Computed values

first transition state in the aqueous cleavage of the Si-O bond of Si(OH)3-OSiH3 (a cluster model of SiO2) by HF with HCl, 3 further explicit waters, etchant at 1 mol/L, its parts already together, associative path; at this point: Si-F forms and H transfer / ωB97M-V/SMD//B3LYP-D4 / Si-O WBO (bond to leaving group) 0.64 / IAO atomic charge at the Si centre 1.91 e / q_IAO(leaving O) -1.03 e / bond order (Wiberg) of the nascent Si–F bond 0.26
third intermediate in the aqueous cleavage of the Si-O bond of SiF3-OSi(CH3)3 (a cluster model of a silylated oxide or low-k film) by water, 3 further explicit waters, in pure water, associative path; at this point: adduct / ωB97M-V/SMD//B3LYP-D4 / Si-O WBO (bond to leaving group) 0.45 / IAO atomic charge at the Si centre 2.03 e / q_IAO(leaving O) -0.84 e
fourth intermediate in the aqueous cleavage of the Si-O bond of Si(OSiH3)2F-OSiH3 (a cluster model of SiO2) by F⁻ with NH4⁺, 3 further explicit waters, etchant at 1 mol/L, its parts already together, associative path; at this point: adduct / ωB97M-V/SMD//B3LYP-D4 / Si-O WBO (bond to leaving group) 0.35 / IAO atomic charge at the Si centre 1.88 e / q_IAO(leaving O) -0.83 e
the third transition state in the aqueous cleavage of the Si-O bond of Si(OSiH3)2(OH)-OSiH3 (a cluster model of SiO2) by acetic acid, 3 further explicit waters, etchant at 1 mol/L, associative path; at this point: Si-O breaks / ωB97M-V/SMD//B3LYP-D4 / Si-O WBO (bond to leaving group) 0.17 / IAO atomic charge at the Si centre 1.91 e / q_IAO(leaving O) -0.87 e
intermediate in the aqueous cleavage of the Si-O bond of Si(OSiH3)2(OH)-OSiH3 (a cluster model of SiO2) by F⁻ with NH4⁺, 3 further explicit waters, etchant at 1 mol/L, its parts already together, associative path; at this point: adduct / ωB97M-V/SMD//B3LYP-D4 / Si-O WBO (bond to leaving group) 0.52 / IAO atomic charge at the Si centre 1.89 e / q_IAO(leaving O) -1.01 e / Wiberg bond index of the newly formed Si–F bond 0.48
the third transition state in the aqueous cleavage of the Si-O bond of Si(OSiH3)2F-OSiH3 (a cluster model of SiO2) by HF with acetic acid, 3 further explicit waters, etchant at 1 mol/L, its parts already together, associative path; at this point: Si-O breaks / ωB97M-V/SMD//B3LYP-D4 / Si-O WBO (bond to leaving group) 0.20 / IAO atomic charge at the Si centre 2.00 e / q_IAO(leaving O) -0.87 e
third intermediate in the aqueous cleavage of the Si-O bond of Si(OSiH3)2(OCH3)-OSiH3 (a cluster model of SiO2) by water (helped by H3PO4), 3 further explicit waters, etchant at 1 mol/L, associative path; at this point: adduct / ωB97M-V/SMD//B3LYP-D4 / Si-O WBO (bond to leaving group) 0.58 / IAO atomic charge at the Si centre 1.86 e / q_IAO(leaving O) -1.00 e
first intermediate in the cleavage of the Si–O bond of the SiO₂ cluster model SiF₃-OSi(OH)₂F by HF₂⁻ in water, 3 further explicit waters, etchant at 1 mol/L, associative path; at this point: adduct / ωB97M-V/SMD//B3LYP-D4 / Si-O WBO (bond to leaving group) 0.67 / IAO atomic charge at the Si centre 2.06 e / q_IAO(leaving O) -1.03 e
intermediate of the aqueous Si(OH)₃-OSiH₃ + HF₂⁻ reaction (Si–O cleavage, SiO₂ cluster model), 4 further explicit waters, etchant at 1 mol/L, associative path; at this point: adduct / ωB97M-V/SMD//B3LYP-D4 / Si-O WBO (bond to leaving group) 0.54 / IAO atomic charge at the Si centre 1.90 e / q_IAO(leaving O) -1.03 e / Wiberg bond index of the newly formed Si–F bond 0.47
first intermediate in the aqueous cleavage of the Si-O bond of SiF3-OPO(OH)2 (a cluster model of phosphosilicate glass) by HF with H3O⁺, 3 further explicit waters, etchant at 1 mol/L, its parts already together, associative path; at this point: adduct / ωB97M-V/SMD//B3LYP-D4 / Si-O WBO (bond to leaving group) 0.62 / IAO atomic charge at the Si centre 2.07 e / q_IAO(leaving O) -0.97 e
intermediate in the aqueous cleavage of the Si-O bond of Si(OH)3-OZr(OH)3 (a cluster model of a silicate of Zr) by HF, 3 further explicit waters, etchant at 1 mol/L, associative path; at this point: adduct / ωB97M-V/SMD//B3LYP-D4 / Si-O WBO (bond to leaving group) 0.46 / IAO atomic charge at the Si centre 1.91 e / q_IAO(leaving O) -0.84 e / Wiberg bond index of the newly formed Si–F bond 0.50
first transition state in the aqueous cleavage of the Si-O bond of Si(OH)2-O in the ring Si(OH)2O(Si(OH)2O)3 (a cluster model of SiO2) by acid hydrolysis with H3O⁺, 3 further explicit waters, etchant at 1 mol/L, associative path; at this point: Si-O forms / ωB97M-V/SMD//B3LYP-D4 / Si-O WBO (bond to leaving group) 0.65 / IAO atomic charge at the Si centre 1.92 e / q_IAO(leaving O) -1.02 e / bond order (Wiberg) of the nascent Si–O bond 0.21
third intermediate in the aqueous cleavage of the Si-O bond of Si(OH)F2-OSi(OH)3 (a cluster model of SiO2) by HF2⁻ with NH4⁺, 3 further explicit waters, etchant at 1 mol/L, its parts already together, associative path; at this point: adduct / ωB97M-V/SMD//B3LYP-D4 / Si-O WBO (bond to leaving group) 0.34 / IAO atomic charge at the Si centre 1.98 e / q_IAO(leaving O) -0.85 e
third transition state in the aqueous cleavage of the Si-O bond of Si(OSiH3)2F-OSiH3 (a cluster model of SiO2) by water (helped by H2PO4⁻), 3 further explicit waters, etchant at 1 mol/L, associative path; at this point: H transfer / ωB97M-V/SMD//B3LYP-D4 / Si-O WBO (bond to leaving group) 0.40 / IAO atomic charge at the Si centre 1.91 e / q_IAO(leaving O) -0.89 e
the second transition state in the aqueous cleavage of the Si-O bond of Si(OSiH3)3-OSiH3 (a cluster model of SiO2) by H3PO4, 3 further explicit waters, etchant at 1 mol/L, associative path; at this point: H transfer / ωB97M-V/SMD//B3LYP-D4 / Si-O WBO (bond to leaving group) 0.41 / IAO atomic charge at the Si centre 1.86 e / q_IAO(leaving O) -0.88 e
the fifth transition state in the aqueous cleavage of the Si-O bond of SiF3-OSiF3 (a cluster model of SiO2) by HF2⁻, 3 further explicit waters, etchant at 1 mol/L, associative path; at this point: Si-O breaks and H transfer / ωB97M-V/SMD//B3LYP-D4 / Si-O WBO (bond to leaving group) 0.04 / IAO atomic charge at the Si centre 2.08 e / q_IAO(leaving O) -0.94 e
fourth intermediate in the aqueous cleavage of the Si-O bond of Si(OH)3-OAl(OH)2(H2O) (a cluster model of a silicate of Al) by HF, 3 further explicit waters, etchant at 1 mol/L, associative path; at this point: adduct / ωB97M-V/SMD//B3LYP-D4 / Si-O WBO (bond to leaving group) 0.44 / IAO atomic charge at the Si centre 1.93 e / q_IAO(leaving O) -0.89 e / Wiberg bond index of the newly formed Si–F bond 0.51
second transition state in the aqueous cleavage of the Si-O bond of Si(OH)2F-OSi(OH)3 (a cluster model of SiO2) by OH⁻ with N(CH3)4⁺, 3 further explicit waters, etchant at 1 mol/L, its parts already together, associative path; at this point: Si-O breaks / ωB97M-V/SMD//B3LYP-D4 / Si-O WBO (bond to leaving group) 0.19 / IAO atomic charge at the Si centre 1.95 e / q_IAO(leaving O) -1.06 e
the second transition state in the aqueous cleavage of the Si-O bond of Si(OSiH3)2(OH)-OSiH3 (a cluster model of SiO2) by H2F3⁻, 3 further explicit waters, etchant at 1 mol/L, associative path; at this point: H transfer / ωB97M-V/SMD//B3LYP-D4 / Si-O WBO (bond to leaving group) 0.42 / IAO atomic charge at the Si centre 1.90 e / q_IAO(leaving O) -0.90 e
first transition state in the aqueous cleavage of the Si-O bond of Si(OH)3-OB(OH)2 (a cluster model of borosilicate glass) by HF with H3O⁺, 3 further explicit waters, etchant at 1 mol/L, its parts already together, associative path; at this point: Si-F forms and 2 H transfers / ωB97M-V/SMD//B3LYP-D4 / Si-O WBO (bond to leaving group) 0.70 / IAO atomic charge at the Si centre 1.95 e / q_IAO(leaving O) -0.86 e / bond order (Wiberg) of the nascent Si–F bond 0.20
fourth transition state in the aqueous cleavage of the Si-O bond of Si(OH)2-O in the ring Si(OH)2O(Si(OH)2O)3 (a cluster model of SiO2) by water, 3 further explicit waters, in pure water, associative path; at this point: Si-O breaks / ωB97M-V/SMD//B3LYP-D4 / Si-O WBO (bond to leaving group) 0.23 / IAO atomic charge at the Si centre 1.91 e / q_IAO(leaving O) -0.86 e
first transition state in the aqueous cleavage of the Si-O bond of SiF3-OSO2OH (a cluster model of SiO2 in sulfuric acid) by water, 3 further explicit waters, in pure water, associative path; at this point: Si-O forms / ωB97M-V/SMD//B3LYP-D4 / Si-O WBO (bond to leaving group) 0.76 / IAO atomic charge at the Si centre 2.13 e / q_IAO(leaving O) -0.97 e
second transition state in the aqueous cleavage of the Si-O bond of SiH2(OSiH3)-OSiH3 (a cluster model of hydrogen silsesquioxane) by H3PO4, 3 further explicit waters, etchant at 1 mol/L, associative path; at this point: H transfer / ωB97M-V/SMD//B3LYP-D4 / Si-O WBO (bond to leaving group) 0.40 / IAO atomic charge at the Si centre 1.33 e / q_IAO(leaving O) -0.93 e
second transition state in the aqueous cleavage of the Si-O bond of Si(OSiH3)2(SiH3)-OSiH3 (a cluster model of silicon's native oxide) by acid hydrolysis with H3O⁺, 3 further explicit waters, etchant at 1 mol/L, associative path; at this point: Si-O breaks and H transfer / ωB97M-V/SMD//B3LYP-D4 / Si-O WBO (bond to leaving group) 0.23 / IAO atomic charge at the Si centre 1.47 e / q_IAO(leaving O) -0.86 e
first transition state in the aqueous cleavage of the Si-O bond of Si(OH)2F-OSi(OH)3 (a cluster model of SiO2) by acetic acid, 3 further explicit waters, etchant at 1 mol/L, associative path; at this point: Si-O forms / ωB97M-V/SMD//B3LYP-D4 / Si-O WBO (bond to leaving group) 0.72 / IAO atomic charge at the Si centre 1.97 e / q_IAO(leaving O) -1.02 e / bond order (Wiberg) of the nascent Si–O bond 0.19
second intermediate in the aqueous cleavage of the Si-O bond of SiF3-OSi(OH)3 (a cluster model of SiO2) by HO2⁻ (keeping its O-O bond), 3 further explicit waters, etchant at 1 mol/L, associative path; at this point: adduct / ωB97M-V/SMD//B3LYP-D4 / Si-O WBO (bond to leaving group) 0.68 / IAO atomic charge at the Si centre 2.02 e / q_IAO(leaving O) -1.03 e
first transition state in the aqueous cleavage of the Si-O bond of Si(OSiH3)(OH)2-OSiH3 (a cluster model of SiO2) by F⁻ with NH4⁺, 3 further explicit waters, etchant at 1 mol/L, its parts already together, associative path; at this point: Si-F forms / ωB97M-V/SMD//B3LYP-D4 / Si-O WBO (bond to leaving group) 0.63 / IAO atomic charge at the Si centre 1.89 e / q_IAO(leaving O) -1.03 e / bond order (Wiberg) of the nascent Si–F bond 0.24
second transition state in the aqueous cleavage of the Si-O bond of SiF3-OSi(NH2)3 (a cluster model of silicon oxynitride) by HF with H3O⁺, 3 further explicit waters, etchant at 1 mol/L, its parts already together, associative path; at this point: Si-O forms / ωB97M-V/SMD//B3LYP-D4 / Si-O WBO (bond to leaving group) 0.61 / IAO atomic charge at the Si centre 2.05 e / q_IAO(leaving O) -0.99 e / bond order (Wiberg) of the nascent Si–O bond 0.05
second transition state in the aqueous cleavage of the Si-O bond of Si(OH)2-O in the ring Si(OH)2O(Si(OH)2O)2 (a cluster model of strained SiO2) by HF with H3O⁺, 3 further explicit waters, etchant at 1 mol/L, its parts already together, associative path; at this point: H transfer / ωB97M-V/SMD//B3LYP-D4 / Si-O WBO (bond to leaving group) 0.41 / IAO atomic charge at the Si centre 1.94 e / q_IAO(leaving O) -0.93 e
second transition state in the aqueous cleavage of the Si-O bond of Si(OH)3-OZr(OH)3 (a cluster model of a silicate of Zr) by HF, 3 further explicit waters, etchant at 1 mol/L, associative path; at this point: Si-O breaks / ωB97M-V/SMD//B3LYP-D4 / Si-O WBO (bond to leaving group) 0.24 / IAO atomic charge at the Si centre 1.94 e / q_IAO(leaving O) -0.82 e
second transition state in the aqueous cleavage of the Si-O bond of Si(CH3)(OH)2-OSiH3 (a cluster model of a low-k organosilicate) by HF with H3PO4, 3 further explicit waters, etchant at 1 mol/L, its parts already together, associative path; at this point: H transfer / ωB97M-V/SMD//B3LYP-D4 / Si-O WBO (bond to leaving group) 0.41 / IAO atomic charge at the Si centre 1.83 e / q_IAO(leaving O) -0.92 e
the first intermediate in the aqueous cleavage of the Si-O bond of Si(OH)3-OSi(OH)3 (a cluster model of SiO2) by OH⁻, 6 further explicit waters, etchant at 1 mol/L, associative path; at this point: adduct / ωB97M-V/SMD//B3LYP-D4 / Si-O WBO (bond to leaving group) 0.70 / IAO atomic charge at the Si centre 1.88 e / q_IAO(leaving O) -1.03 e